Computed values

formula	case	method	remark	γ_surf (mean of both faces, relative to the crystal and free H2O at 0 K) [J/m^2]	adsorption energy per H₂O relative to the bare film (negative if favorable) [eV]
free-standing (001) slab of monoclinic (P21/c) HfO₂ with 6 cation layers	with 2 H2O taken up on each face per 26 Å² cell	PBEsol on r2SCAN+rVV10 geometries	the same calculation in r2SCAN+rVV10 missed its lab check	-0.14	-1.514